tetragonal Cu2PtMn (space group I4/mmm, #139) was studied in DFT-r2SCAN, where its net magnetization equals 0.96 T and its spin polarisation P(EF) equals -23 %. Within DFT-r2SCAN, Ba4SrAu2 (space group Ima2) is found to have a net magnetization of 0.016 T and a spin polarisation P(EF) of 8 %. hexagonal Bi2NiY6 (space group P-62m, #189) was studied in r2SCAN+rVV10, where its net magnetization equals 0.21 T and its spin polarisation P(EF) equals 29 %. Rb3CaNp2S6 (space group C2/m) was studied in r2SCAN+rVV10, where its net magnetization equals 0.24 T. Within r2SCAN+U, monoclinic Pu3K4CsO12 (space group C2/m, #12) is found to have a net magnetization of 0.10 T. rhombohedral La2N (space group R-3m, #166) was studied in r2SCAN+rVV10, where its net magnetization equals 0.13 T and its spin polarisation P(EF) equals -7 %. Within r2SCAN+U, monoclinic MnMgNaCl6 (space group C2/c, #15) is found to have a net magnetization of 0.22 T. Within r2SCAN+U, triclinic Mn7WP12O48 (space group P1, #1) is found to have a net magnetization of 0.074 T and a spin polarisation P(EF) of -92 %. orthorhombic Ba2F5 (space group Ibam, #72) was studied in DFT-r2SCAN, where its net magnetization equals 0.098 T and its spin polarisation P(EF) equals -100 %. Within DFT-r2SCAN, rhombohedral Co3FeSc2 (space group R-3m, #166) is found to have a net magnetization of 0.70 T and a spin polarisation P(EF) of -51 %. rhombohedral NpNa2RbCl6 (space group R3, #146) was studied in r2SCAN+rVV10, where its net magnetization equals 0.16 T. Pd14CuSb (space group Amm2) was studied in DFT-r2SCAN, where its net magnetization equals 0.11 T and its spin polarisation P(EF) equals -42 %. monoclinic Cu3Zn3As4O16 (space group P2_1/c, #14) was studied in r2SCAN+U, where its net magnetization equals 0.037 T. Within r2SCAN+U, monoclinic CaCr3O13P3 (space group P2_1/m, #11) is found to have a net magnetization of 0.15 T. cubic Zn4RhTi (space group F-43m, #216) was studied in DFT-r2SCAN, where its net magnetization equals 0.14 T and its spin polarisation P(EF) equals 100 %. triclinic Mn8O13F3 (space group P1, #1) was studied in r2SCAN+U, where its net magnetization equals 1.33 T and its spin polarisation P(EF) equals 100 %.